clean MgO(100), surface Mg atom (bonded to 5 O, and to Cl of the adsorbate; 0.1 Å above the adsorbate-free surface's top heavy atom) beside the adsorbed product of the step TiCl4 → TiCl3* + Cl*, coverage 0.71 per nm² by r2SCAN ΔSCF on r2SCAN+rVV10 geometries (remark: its lab check passed, but had no case like this; the product may have lower forms) => magnesium 2p3/2 core-electron binding energy shift (ΔCEBE) from the same level in the substrate 0.80 eV, initial-state contribution to the Mg 2p3/2 core-level shift relative to the substrate peak 0.64 eV, final-state contribution to the Mg 2p3/2 core-level shift relative to the substrate peak 0.16 eV